Calculated properties

## CeBi₂NpO₈ (P1̄, triclinic)
DFT-r2SCAN results
magnetisation: 0.069 T